Crystal & Case & Method & Remark & Electron effective mass [m0] \\
\hline
rock-salt CaSe & +0.75% uniaxial strain parallel to [001] & GLLB-SC & doubtful & 0.40 \\